1. ordered Ba0.5Sr0.5Te(11-20) surface (R3m), slab thickness = 11.7 Å: HSE06 E_vac − E_VBM 4.6 eV